Computed values

crystal & method & remark & result \\
\hline
Fm-3m NaCl(100) on Fm-3m BaO(100), fit 2 & r2SCAN+rVV10 with HSE06 band edges & - & valence offset (film less substrate) -2.80 eV; conduction offset (film less substrate) 0.655 eV \\
PbS (100)/InAs (110) interface, lattice match 2 & r2SCAN+rVV10 & - & work of separation 0.581 J/m²; shortest distance across 2.61 Å; interface dipole -0.890 eV \\
KF (100)/SrTiN2 (001) heterojunction & r2SCAN+rVV10 with HSE06 band edges & - & valence offset (film less substrate) -5.59 eV; conduction offset (film less substrate) 0.895 eV \\
GaSb/In0.1875Al0.8125As0.5625Sb0.4375 interface, coherently strained to (001)-oriented In0.7Al0.3As & HSE06+SOC & - & hole barrier from the first layer into the second 0.839 eV; calculated first layer's gap 0.701 eV \\
Zr (0001)/cubic ZnS (110) interface & r2SCAN+rVV10 & - & shortest distance across 2.47 Å; interface dipole 0.139 eV \\
LiBr (100)/orthorhombic BaTiO3 (100) interface & r2SCAN+rVV10 & - & work of separation 0.895 J/m²; shortest distance across 2.13 Å; interface dipole 1.26 eV \\
SrF2 (110)/MgSiAs2 (101) heterojunction & r2SCAN+rVV10 with HSE06 band edges & - & valence offset (film less substrate) -5.01 eV; conduction offset (film less substrate) 2.30 eV \\
MgBr2 (0001)/cubic GaN (100) interface & r2SCAN+rVV10 & - & work of separation 0.299 J/m²; shortest distance across 2.89 Å; interface dipole -0.797 eV \\
W(110) on ZrO2(101) (tetragonal zirconia structure) & r2SCAN+rVV10 & - & spacing 1.52 Å \\
CeO2 (110)/Bi2SiO5 (110) heterojunction & r2SCAN+rVV10 with HSE06 band edges & - & valence offset (film less substrate) -0.533 eV; conduction offset (film less substrate) -0.793 eV \\
GaP0.5As0.5/ZnSe interface, coherently strained to (110)-oriented Ge & HSE06+SOC & - & hole barrier from the first layer into the second 0.773 eV; calculated first layer's gap 1.64 eV; calculated second layer's gap 2.32 eV \\
hexagonal BN (0001)/BaMg2Sb2 (0001) interface & r2SCAN+rVV10 & - & work of separation 0.388 J/m²; shortest distance across 2.62 Å; interface dipole -1.19 eV \\
In0.125Ga0.875As0.1875Sb0.8125/In0.25Al0.25Ga0.5As0.25Sb0.75 interface, coherently strained to (001)-oriented GaSb & HSE06+SOC & - & electron barrier from the first layer into the second 0.171 eV; hole barrier from the first layer into the second 0.133 eV; calculated first layer's gap 0.355 eV; calculated second layer's gap 0.658 eV \\
Pbcn W2C(010) on R-3m B6P(10-11) & r2SCAN+rVV10 with HSE06 band edges & this method failed a lab check: a barrier's change between two metals on one substrate & electron barrier 1.37 eV; hole barrier 1.83 eV \\
bilayer NiS2 & r2SCAN+rVV10 & - & normal stiffness 62.2 GPa/nm; shear stiffness 73.4 GPa/nm; gap between the layers' outermost nuclei 2.31 Å \\
TiO2 (110) (P42/mnm)/ZrSiO4 (100) interface & r2SCAN+rVV10 & - & work of separation 0.744 J/m²; shortest distance across 2.11 Å; interface dipole 0.395 eV \\